Computed values

When neutral antisite tellurium on the cadmium sublattice (TeCd) (next to 4 S) in Cd3 S2 Te2 Zn1 (space group No. 25) (32-atom cell, from the pure elements) is calculated with DFT (LDA) (remark: doubtful: it includes the strain energy of another functional's geometry), the defect formation enthalpy ΔH_f is 2.9 eV. We ran DFT (LDA) on a neutral arsenic-site vacancy (VAs) in As1 Sr1 (space group No. 71) (32-atom cell, Sr-rich) (remark: doubtful: it includes the strain energy of another functional's geometry) and found that its defect formation enthalpy ΔH_f is -0.3 eV. When a neutral rubidium-site vacancy (VRb) (site 1 of 3) in Cd2 Cs1 Rb3 Sn2 (space group No. 6) (32-atom cell, from the pure elements) is calculated with MACE-MPA-0 (machine-learned potential), the defect formation enthalpy ΔH_f is 0.6 eV. We ran MACE-MPA-0 (machine-learned potential) on a neutral In-on-Ge antisite in Sr3AuIn3Ge2 (space group P31m) (27-atom cell, from the pure elements) and found that its defect formation enthalpy ΔH_f is 0.4 eV.